crystal	system	method	remark	result
a-Y2O3	reaction Y-O + H2 → Y-H + H-O of one molecule with one Y-O bond, at one 2.28 Å bond picked for a low product, with the attacked Y bonded to 6 O, and the leaving O to 4 Y at angles of 89°, 100° and 134° to the bond	r²SCAN+rVV10	this method missed its lab check on reaction energies; a learned potential made the glass; other bonds change too; the search is unsure in glasses with a metal; the attacked bond doesn't fully break	change in Gibbs free energy on reaction at 1 bar per gaseous species and 25 °C 0.41 eV; change in Gibbs free energy on reaction at 1 bar per gaseous species and 400 °C 0.91 eV; change in Gibbs free energy on reaction at 1 bar per gaseous species and 900 °C 1.57 eV
In-Ga-O in the amorphous phase (In:Ga at. ratio 3:1)	O atom (bonded to 4 In at 2.11 to 2.23 Å), defect-free, quenched sample 6	r²SCAN with semicore states	such values missed their lab check; a learned potential made the glass	¹⁷O QCC (C_Q) 2.44 MHz
zinc-blende ZnS(110) with a monolayer of H2S (one per top-layer Zn) that is one-third dissociated to SH and H	O atom (bonded to S and Zn of the surface) of reacted O3 (split into HO2 (with H from the slab, on S) and HOS (with SH from the slab, on Zn)), coverage 0.82 per nm²	r²SCAN on r²SCAN+rVV10 geometries	the surface is metastable, as it has a lower form; other products may be lower	Bader atomic charge q(O) in the electronic ground state -1.30 e; Bader charge on O in the core-hole state, including the charge of the hole -0.77 e; gain in QTAIM electron population of the adsorbate due to the core hole (exaggerates the charge transfer) 0.31
amorphous Ga-Zn oxide (Ga:Zn = 2:1)	Ga atom (bonded to 4 O; 3.68 Å from the defect) at an O vacancy (charge 0; the missing O was bonded to 2 Ga and 1 Zn; nearest metals Ga at 1.5 Å, Ga at 1.6 Å, Zn at 2.4 Å, Zn at 3.1 Å and Ga at 3.2 Å)	DFT-r2SCAN	not checked against measurements; a learned potential made the glass; with the core hole its sign may differ	Ga 1s XPS binding energy shift (initial-state approximation) referenced to the mean of all Ga sites in the defect-free film -0.23 eV; initial-state Ga 1s core-level shift (CLS) from the same atom's binding energy in the pristine structure -0.03 eV